{"compound": "AlFeF₆", "space_group": "R3̄", "method": "PBEsol", "maximum local spin moment [μ_B]": 4.079}
{"compound": "KC₂N₂I", "space_group": "C2/m", "system": "neutral N vacancy, supercell size: 24 atoms", "method": "DD-RSH-CAM", "remark": "doubtful", "theoretical largest gap near E_F [eV]": 4.217}
{"compound": "Ga₂InSb₃ (010) surface", "space_group": "Cmc2₁", "system": "11.4 Å thin film", "method": "HISS", "remark": "doubtful: it includes the strain energy of another functional's geometry", "surface formation energy [J/m²]": 0.5}
{"compound": "GaInPd₂", "space_group": "P4/mmm", "method": "PBEsol", "D(E) averaged from about 0.4 eV below to about 0.4 eV above E_F [states/eV per atom]": 0.342}
{"compound": "Ru₅CrSi₄", "space_group": "P4/mmm", "system": "neutral Cr vacancy, supercell size: 40 atoms", "method": "r²SCAN", "remark": "not the ground state", "spin polarization near the Fermi level [%]": 33.85, "total spin moment per cell [μ_B]": 5.58, "maximum local spin moment [μ_B]": 2.402}
{"compound": "Ag₂CaTeSe₄ (110) surface", "space_group": "Imma", "system": "5.7 Å thin film", "method": "r²SCAN+rVV10", "EA [eV]": 4.3}
{"compound": "ZnCd₃STe₃", "space_group": "R3m", "system": "neutral interstitial Te, supercell size: 32 atoms", "method": "HSE06", "theoretical largest gap near E_F [eV]": 1.409, "theoretical highest occupied to lowest unoccupied eigenvalue gap [eV]": 1.409}
{"compound": "Ni₈Ru", "space_group": "I4/mmm", "method": "HSEsol", "theoretical electronic band gap [eV]": 0.0}
{"compound": "Y₄SiAs₂Se (100) surface", "space_group": "I4̄m2", "system": "14.3 Å thin film", "method": "r²SCAN+D3(BJ)", "D(E) averaged from about 0.2 eV below to about 0.2 eV above E_F [states/eV per atom]": 0.115}
{"compound": "TiMo3S2Se6", "space_group": "P3m1", "system": "neutral S vacancy (site 1 of 2), 48-atom cell, from the pure elements", "method": "r²SCAN", "remark": "doubtful: it includes the strain energy of another functional's geometry", "defect formation enthalpy ΔH_f [eV]": 3.4}
{"compound": "Tc₂P₃", "system": "(100) surface slab, t ≈ 10 Å, outermost P atoms replaced with As", "method": "SCAN+rVV10", "theoretical electronic band gap [eV]": 0.0}
{"compound": "HgZnMg₂Se₄", "space_group": "Cm", "method": "HSE06", "enthalpy of formation [eV per atom]": -1.0}
{"compound": "Ir₄LaB₄", "space_group": "P4₂/n", "system": "B-site Al, on 1 of 16 sublattice sites", "method": "r²SCAN", "D(E) averaged from about 0.4 eV below to about 0.4 eV above E_F [states/eV per atom]": 0.281}
{"compound": "Sb₈Te₃", "space_group": "C2/m", "system": "neutral interstitial Sb, supercell size: 33 atoms", "method": "HSEsol", "D(E) averaged from about 0.4 eV below to about 0.4 eV above E_F [states/eV per atom]": 0.232}
{"compound": "Eu3B2O6", "space_group": "R-3c", "system": "Al substituting for B, 1 in 8", "method": "r²SCAN", "total spin moment per cell [μ_B]": 82, "maximum local spin moment [μ_B]": 6.701}
{"compound": "TiK₂RbCl₆", "space_group": "R3̄", "method": "HISS", "net magnetization [Bohr magnetons per atom]": 0.1}
{"compound": "AlMn₅ (100) surface", "space_group": "Cmmm", "system": "3.9 Å thin film", "method": "HSEsol", "theoretical electronic band gap [eV]": 0.0}
{"compound": "CrNb (110) surface", "space_group": "Pm3̄m", "system": "8.7 Å thin film", "method": "LDA", "D(E) averaged from about 0.2 eV below to about 0.2 eV above E_F [states/eV per atom]": 1.141}
{"compound": "Hf4RuZn3", "space_group": "P4/mmm", "method": "PBEsol", "wavenumber of the lowest-lying optical phonon at the Brillouin zone centre (negative if imaginary) [1/cm]": 56.34}
{"compound": "wurtzite-derived Mg₂SbN₃ (100) surface", "system": "5.1 Å thin film", "method": "HSE06", "E_vac − E_VBM [eV]": 5.3}
{"compound": "Zn₆S₂Se₃Te", "space_group": "Cm", "system": "Se-site P (site 2 of 3), on 1 of 9 sublattice sites", "method": "HSE06", "theoretical largest gap near E_F [eV]": 2.050, "theoretical highest occupied to lowest unoccupied eigenvalue gap [eV]": 0.000}
{"compound": "Pd₂RuTa", "space_group": "P4/mmm", "system": "Ta-site Nb, on 1 of 8 sublattice sites", "method": "optB88-vdW", "remark": "doubtful: it includes the strain energy of another functional's geometry", "substitutional energy [eV]": 0.2}
{"compound": "skippenite (Bi₂Se₂Te)", "system": "Se-site O, on 1 of 14 sublattice sites", "method": "MACE-MPA-0+D3(BJ) (machine-learned potential)", "substitutional energy [eV]": -0.9}
{"compound": "Mn₈WNb₃", "space_group": "P3m1", "system": "neutral Mn vacancy (site 3 of 4), 36-atom supercell, referenced to the pure elements", "method": "PBEsol", "defect formation enthalpy ΔH_f [eV]": 2.5}
{"compound": "W₃TaS₅Te₃", "space_group": "Pm", "system": "neutral Ta antisite on the Te site (site 2 of 3), supercell size: 24 atoms", "method": "rVV10", "D(E) averaged from about 0.4 eV below to about 0.4 eV above E_F [states/eV per atom]": 0.193}
{"compound": "InPd₆Cr", "space_group": "Pmmm", "system": "In-site Ga, on 1 of 4 sublattice sites", "method": "PBEsol", "a-axis length [Å]": 3.885, "b [Å]": 3.894, "c [Å]": 7.793, "average nearest-neighbor distance at the 12-coordinate dopant site [Å]": 2.754, "volumetric strain based on volume per atom [%]": -1.023}
{"compound": "Zr₄SiC₂P (112̄0) surface", "space_group": "P6̄m2", "system": "5.0 Å thin film", "method": "HSE06", "work function [eV]": 3.4}
{"compound": "WO3", "space_group": "P-421m", "system": "Zr substituting for W, 1 in 8", "method": "r²SCAN", "a-axis length [Å]": 7.653, "c [Å]": 3.920, "average nearest-neighbor distance at the 6-coordinate dopant site [Å]": 2.060, "volumetric strain based on volume per atom [%]": 2.909}
{"compound": "Zn₂CdTe₃", "space_group": "Cc", "system": "Cd-site Tl, on 1 of 6 sublattice sites", "method": "PET-OMat-S+D3(BJ) (machine-learned potential)", "substitutional energy [eV]": 1.1}
{"compound": "CaB₂C₂", "space_group": "I4/mcm", "system": "Ca-site In, on 1 of 8 sublattice sites", "method": "HSE06", "theoretical largest gap near E_F [eV]": 0.415, "theoretical highest occupied to lowest unoccupied eigenvalue gap [eV]": 0.000}
{"compound": "Mo₂TiGe₆", "space_group": "C222", "system": "neutral Mo vacancy, 36-atom supercell, referenced to the pure elements", "method": "HSE06", "remark": "doubtful: it includes the strain energy of another functional's geometry", "defect formation enthalpy ΔH_f [eV]": 2.2}
{"compound": "Ga₃Mg (111) surface", "space_group": "Pm3̄m", "system": "7.2 Å thin film", "method": "BEEF-vdW", "remark": "doubtful: it includes the strain energy of another functional's geometry", "surface formation energy [J/m²]": 0.5}